DFT results

orthorhombic nickel monosilicide (Pmmn) was studied in DFT-PBE, where its formation energy equals -0.45 eV/atom. As measured, NiSi (Pnma) has a formation enthalpy of -89.6 kJ/mol, or -0.464 eV/atom (298 K). orthorhombic As2 Co4 Lu1 (Pmn21) was studied in DFT-PBE, where its formation energy equals -0.49 eV/atom. Within SCAN, orthorhombic ordered PbS0.25Se0.75 (Imma) (remark: doubtful: it includes the strain energy of another functional's geometry) is found to have a formation energy of -0.64 eV/atom. cubic PZO (Pm-3m) was studied in DFT-PBE, where its formation energy equals -2.45 eV/atom. Within PET-MAD-S 1.6 (machine-learned potential), tetragonal ordered Ge2.5Si0.5N4 (I-4) is found to have a formation energy of -0.31 eV/atom. Within DFT-PBE, tetragonal Nb1 O6 Pb2 Ti1 (P4/mmm) (remark: doubtful: it includes the strain energy of another functional's geometry) is found to have a formation energy of -2.15 eV/atom. rhombohedral Al2 Ba1 O6 Sn1 (R32) was studied in MACE-MPA-0 (machine-learned potential), where its formation energy equals -2.43 eV/atom. cubic As2 O7 Os2 (Fd-3m) was studied in SevenNet-0 (machine-learned potential), where its formation energy equals -0.82 eV/atom. Within DFT-PBEsol, ZnSnN2 (P3m1) is found to have a formation energy of 0.04 eV/atom. Within DFT-PBE, rhombohedral Co1 Rh1 (R-3m) is found to have a formation energy of 0.07 eV/atom. Ga2Al2N3P (Pmm2) was studied in DFT-PBE (remark: doubtful: it includes the strain energy of another functional's geometry), where its formation energy equals -0.64 eV/atom. Within optB88-vdW, monoclinic Ag2 Ge1 S3 (Cc) is found to have a formation energy of -0.34 eV/atom. Experimentally, Ag2 Ge1 S3 (Cmc21) has a formation enthalpy of -198 kJ/mol (298 K, EMF).